DFT results

| Compound | Symmetry | Theory | Result |
|---|---|---|---|
| Cd<sub>3</sub>MgSeTe<sub>3</sub> | P3m1 | PET-MAD-S 1.6 (machine-learned potential) | elastic constant C<sub>44</sub> 9.20 GPa; Poisson's ratio ν<sub>H</sub> in the Hill approximation 0.368; polycrystalline longitudinal elastic wave velocity v<sub>l</sub> 3.230 km s⁻¹; transverse wave speed c<sub>T</sub> in a polycrystalline solid 1.476 km s⁻¹; Θ<sub>D</sub> (elastic) 154.0 K |
| Ga<sub>2</sub>SiSe | Pmm2 | DFT (PBEsol) | configurational energy (I-42d ordering taken as zero) 15.56 meV/atom |